First-principles data

Compound & Space group & System & Theory & Remark & a$_{iso}$(¹¹⁹Sn) [MHz] & A$_{dip}$(¹¹⁹Sn) (A∥ = A$_{iso}$ + 2A_dip) [MHz] \\
\hline
rutile SnO2 & P42/mnm & N on O's site next to Zn on Sn's site, charge +2, spin 1/2, about C1 symmetry, nucleus: Sn with 6 O at 1.99 to 2.26 Å, 3.17 Å from the atom with the most spin & DD-PBE0 on HSE06 geometries & the isotropic part lacks core polarization & -174 & -16.5 \\